Calculated properties

12H-CdI2 [P-3m1, No. 164], isolated sheet, number of layers: 2 by HSE06+D3 => mean nearest-neighbor separation 3.003 angstrom, thickness between the outermost atoms 10.55 angstrom, avg. interlayer spacing 7.125 angstrom
(11-20) Sc2SiSe surface [R-3m, No. 166], d_slab = 11.3 Å by r2SCAN => mean nearest-neighbor separation 2.658 angstrom, film thickness measured between the outermost atomic centers 9.894 angstrom, smallest interatomic separation 2.558 angstrom